First-principles data

Crystal & Space group & Case & Theory & Remark & Result \\
\hline
reaction SiH3N(CH3)2* → N(CH3)2* + SiH3* on Ni-terminated δ-Ni2Si(100) (axes b < a < c) precovered with 2.9 CH2CHCH2 per nm² & - & slab area 1.05 × 10⁻¹⁴ cm² per cell & r2SCAN+rVV10//rev-vdW-DF2 & the same calculation in rev-vdW-DF2 missed its lab check on clean surfaces' barriers; the layer rearranges into a higher form than its reference, and a lower one may exist; it may split as it lands; the barrier may be too high, as the path starts above the reactants' lowest state & barrier height from the adsorbed reactant to the transition state 0.97 eV \\
InP & F-43m & interstitial Cu at the In core of the perfect 60° dislocation, Burgers vector 1/2⟨110⟩, line along ⟨110⟩, glide plane (111), core structure: glide set, with a 5/7 ring and a single period, one defect per 16.7 Å of line & DFT (r2SCAN) & - & distance between Cu and its closest neighboring atom at the core, charge +1 2.19 Å; Löwdin atomic charge of Cu at the dislocation core (defect charge state +1) 0.72 e; distance from the dislocation core center to the most stable site, q = +1 3.3 Å; excess Voronoi volume, in the undecorated dislocation core, of the lowest-energy site for defect charge +1 10.1 % \\
Zr & P63/mmc & C migration by the interstitial mechanism, in the fastest direction, within the (001) plane & PBEsol + harmonic transition-state theory on rescaled r2SCAN geometries and vibrations & the same calculation in r2SCAN missed its lab check on diffusivities & log10 of the diffusion coefficient in m²/s at 100 °C -32.6; log10 of the diffusion coefficient in m²/s at 400 °C -20.7; log10 of the diffusion coefficient in m²/s at 800 °C -15.2; Arrhenius activation energy E$_{a}$ of diffusion at 400 °C 1.98 eV; log10 of the diffusion pre-exponential factor D$_{0}$ (m²/s) at 400 °C -5.9 \\
wurtzite AlN & - & B$_{Al}$-Li$_{Al}$, charge -1, spin 1/2, about C1 symmetry, nucleus: Al with 4 N at 1.86 to 1.96 Å, 1.96 Å from the atom with the most spin & r2SCAN on HSE06 geometries & - & ²⁷Al C$_{Q}$ 6.48 MHz; ∫(ρ↑ − ρ↓) dV over the atom's Voronoi cell -0.001 electrons \\